Calculated properties

crystal  symmetry  case  expt.  theory  remark  magnetic moment per atom [Bohr magnetons per atom]
ZrVS4  P-3m1  -  -  GGA-PBE  -  0.2
gamma-dicobalt silicate  -  +2.4% equibiaxial strain in (110)  -  GGA-PBEsol  -  0.9
chromic chloride  -  2D sheet, biaxial strain ε_∥ = +3%  -  LDA (VWN)  -  0.8
MnNbAs2  P-3m1  +1% equibiaxial strain in (0001)  -  r2SCAN meta-GGA  -  0.8
L12 triiron aluminide  -  opposite spins on successive (111) layers  Fe3Al (Fm-3m): saturation moment per atom 1.3 μB  GGA-PBEsol  -  0.0
Cr2S2Se  -  2D sheet  -  GGA-PBEsol  doubtful  1.2
Ir3Co  Cmmm  +2.25% equibiaxial strain in (001)  -  GGA-PBE  -  0.0
LiMg6CrO8  P4/mmm  -  -  GGA-PBEsol  -  0.2